{"formula": "Nd3Au3Bi4", "sg": "I-43d", "xc": "r²SCAN+rVV10", "number of electrons in occupied 5d states per Nd atom": 2.2, "occupied Nd 5d band centre relative to the VBM [eV]": -2.31, "number of electrons in occupied 5d states per Au atom": 9.6, "occupied Au 5d band centre relative to the VBM [eV]": -4.92, "number of electrons in occupied 6s states per Bi atom": 1.7, "occupied Bi 6s band centre relative to the VBM [eV]": -10.85}
{"formula": "NiTi2(PO4)3", "sg": "R-3c", "xc": "r²SCAN+U", "number of electrons in occupied 3d states per Ni atom": 8.2, "occupied Ni 3d band centre relative to the VBM [eV]": -5.63, "number of electrons in occupied 3d states per Ti atom": 2.0, "occupied Ti 3d band centre relative to the VBM [eV]": -5.24, "number of electrons in occupied 3p states per P atom": 1.0, "occupied P 3p band centre relative to the VBM [eV]": -8.01}